formula & space group & system & functional & remark & ionisation energy [eV] \\
\hline
BiAsS₃ & Pnma, no. 62 & (010)-oriented surface, 3.8-Å-thick slab & DFT-HSE06 & - & 6.09 \\
Cd₅Se₃Te₂ & R3m, no. 160 & (010)-oriented surface, 8.8-Å-thick slab & DFT-r2SCAN & - & 5.78 \\
CsBr₂ & I4/mmm, no. 139 & (100)-oriented surface, 12.2-Å-thick slab & DFT-r2SCAN & - & 5.33 \\
KLiMgO2 & C2/m & (110) surface, 9.5 Å film & DFT-PBEsol & - & 3.62 \\
Zr₃HfS₈ & P2/m, no. 10 & freestanding sheet, 2-layer & MGGAC & - & 7.18 \\
Zn₃Hg₂S₅ & Imm2, no. 44 & (010)-oriented surface, 9.9-Å-thick slab & DFT-PBEsol & - & 5.64 \\
InZnCsP₂ & C2/m, no. 12 & (100)-oriented surface, 13.3-Å-thick slab & DFT-HSE06 & - & 3.95 \\
ZrHfS₂Se₂ & Pm, no. 6 & freestanding sheet, 2-layer & DFT-PBEsol & - & 5.83 \\
Y₂CaAs₂ & P4/mbm, no. 127 & (100)-oriented surface, 7.8-Å-thick slab & DFT-HSE06 & doubtful: this k-mesh is coarse for a metal & 3.46 \\
Zn2Sn2GeO8 & C2/m & (100) surface, 10.4 Å film & HSE06@PBE & - & 8.61 \\
2H-CuYO₂ & - & (11-20)-oriented surface, 8.8-Å-thick slab & r2SCAN+D3(BJ) & - & 3.84 \\
PtHf₂Se₄Te₂ & - & neutral Te vacancy defect (Vac_Te) (next to 3 Hf) in a sheet, 27 atoms per supercell & DFT-HSE06 & doubtful & 5.45 \\
HgCdMg₂Te₄ & P3m1, no. 156 & (11-20)-oriented surface, 4.6-Å-thick slab & DFT-PBEsol & - & 5.58 \\
Ta₂ZnO₆ & P4₂/mnm, no. 136 & (100)-oriented surface, 9.5-Å-thick slab & vdW-DF3-opt2 & - & 7.92 \\
Ga₂InTe₄ & I-42m, no. 121 & (101)-oriented surface, 10.9-Å-thick slab & r2SCAN+SOC & - & 4.94 \\
Pt₂SSe₂Te & P2₁, no. 4 & freestanding sheet, 3-layer & rVV10 & doubtful & 5.76 \\
CaPS₃ & - & freestanding sheet & r2SCAN-L & - & 6.94 \\
ZnSrOTe & P6₃mc, no. 186 & (11-20)-oriented surface, 8.3-Å-thick slab & N12 & - & 4.57 \\
orthorhombic inverse perovskite Sr₃SiO & - & (100)-oriented surface, 14.1-Å-thick slab & DFT-HSE06 & - & 1.91 \\
Sn₂Ge₃Se₂Te₃ & R3m, no. 160 & (11-20)-oriented surface, 6.3-Å-thick slab & rMS-RPBEl & - & 4.78 \\
Ga2SnTe & I-42d & (110) surface, 10.9 Å film & HISS+SOC & - & 4.87 \\
YHBrI & - & neutral Y vacancy in a sheet, 36-atom cell & DFT-r2SCAN & doubtful & 6.09 \\
FrICl₂ & R-3m, no. 166 & (10-10)-oriented surface, 10.9-Å-thick slab & DFT-r2SCAN & - & 6.08 \\
Al₆AsSb₅ & C2, no. 5 & (100)-oriented surface, 19.3-Å-thick slab & DFT-HSE06 & - & 5.31 \\
Ge3Si & Pmm2 & (010) surface, 13.0 Å film, hydrogen-capped & mBEEF & - & 4.78 \\
dittmarite-type KH₂MnPO₅ & - & (100)-oriented surface, 5.7-Å-thick slab & DFT-PBEsol & not the ground state & 4.09 \\
Pb2CdS3 & Imm2 & (100) surface, 8.4 Å film & DFT (LDA) & - & 4.99 \\
Zn₄HgSeTe₄ & Cm, no. 8 & (010)-oriented surface, 4.3-Å-thick slab & DFT-r2SCAN & - & 5.65 \\
ZnHgSSe & P222₁, no. 17 & (110)-oriented surface, 16.3-Å-thick slab & DFT-PBEsol & - & 5.55 \\
TiRb₂Cl₄Br₂ & I4/mmm, no. 139 & (100)-oriented surface, 14.3-Å-thick slab & DFT-HSE06 & - & 7.55 \\
TaS2H & R3m & sheet, 1 layer & TASK & - & 6.93 \\
MoZnN₂ & P6₃/mmc, no. 194 & (11-20)-oriented surface, 5.8-Å-thick slab & DFT-r2SCAN & - & 4.03 \\